Simulation summary

a single Ni adatom on Ir(100) / r²SCAN+rVV10 (remark: functionals disagree on its spin) / d_min(adatom–Ir) at the lowest-energy adsorption site: 2.48 Å / z_ad − z_top(clean) at the lowest-energy site: 1.59 Å / Bader partial charge at the energetically preferred site: 0.32 e / adatom local spin magnetic moment, magnitude, by Hirshfeld analysis at the energetically most favorable site: 1.05 μB